AuGa2Sb3As6 (space group P3m1) / HSE06+D3(BJ) / DOS near E_F (about ±0.4 eV) 0.253 states/eV per atom
Sc4AsTeSeS (space group P2/m) / r2SCAN / crystallographic density D_x 4.897 g/cc / average nearest-neighbor distance 2.668 Å / lattice parameter along the a axis 6.708 Å / b-axis lattice constant 3.868 Å / c-axis lattice parameter 6.826 Å / β angle of the conventional unit cell 109.1 °